Calculated properties

We ran r2SCAN meta-GGA on InAl2P2As (P3m1, no. 156) (+1.5% equibiaxial strain in (10-10)) (remark: without LO-TO splitting) and found that its top zone-centre optical mode is 413 cm^-1.
When TiSn (P6_3/mmc, no. 194) (lattice parameters set to TiGe values) is calculated with DFT (PBEsol), the theoretical energy band gap is 0.00 eV.
We ran HSE06 hybrid DFT on V2TaSi2 (P4/mbm, no. 127) (remark: doubtful: it includes the strain energy of another functional's geometry) and found that its ΔEf is -0.61 eV/atom.
When SrCu2O2 (I4_1/amd, no. 141) is calculated with PET-OMAD-S (machine-learned potential), the average volume per atom is 14.2 Å3/atom.
We ran HSEsol on Mg3ZnO4 (C2/m, no. 12) (+0.75% equibiaxial strain in (100)) and found that its theoretical Eg (direct) is 5.378 eV.
When NbMoSi4 (C2/m, no. 12) (at 6 gigapascals) is calculated with SevenNet-l3i5 (machine-learned potential) (remark: without LO-TO splitting), the top zone-centre optical mode is 473 cm^-1.
When ZrTa7 (P4/mmm, no. 123) is calculated with EAM (force field), the Voigt–Reuss–Hill shear modulus is 65.38 GPa, the Hill-averaged Young's modulus is 175.4 GPa, the C11 is 283.6 GPa, the C12 is 123.4 GPa, the C13 is 151.2 GPa and the C33 is 242.6 GPa.
When TaSe2F (Imma, no. 74) is calculated with SevenNet-0 (machine-learned potential), the average volume per atom is 26.3 Å3/atom.
When Ta8Ni3C (P422, no. 89) is calculated with DFT-LDA (remark: doubtful: it includes the strain energy of another functional's geometry), the ΔEf is -0.18 eV/atom.
We ran MACE-MPA-0 (machine-learned potential) on ZrVNi2Ge4 (P4mm, no. 99) and found that its bulk modulus K is 121 GPa.
We ran BEEF-vdW on CdI2-type VTe2 and found that its density of states within about 0.4 eV of the Fermi energy is 0.844 states/eV per atom, its spin polarization P close to the Fermi level is 63.04 % and its maximum site-projected spin moment is 1.339 μ_B.
We ran PBEsol+D3(BJ) on SeS3 (P1, no. 1) and found that its average volume per atom is 22.5 Å3/atom.
We ran HSEsol on In5NP2As2 (R3m, no. 160) (at 1 gigapascals) and found that its theoretical energy band gap is 0.00 eV.
We ran DFT (PBEsol) on Sc2ZrZn (P4/mmm) and found that its density of states within about 0.2 eV of the Fermi energy is 1.044 states/eV per atom, its Voigt–Reuss–Hill shear modulus is 41.37 GPa, its Hill-averaged Young's modulus is 105.4 GPa, its C11 is 126.3 GPa, its C12 is 45.20 GPa and its C13 is 63.15 GPa.
When Mo2IrSi3 (P4/mmm, no. 123) (+2% equibiaxial strain in (110)) is calculated with HSE03, the frequency of the lowest Γ-point optical mode (negative values denote imaginary frequencies) is 37.85 cm^-1.
When Ga3Al2N3P2 (R3m) is calculated with HISS, the average volume per atom is 14.1 Å3/atom.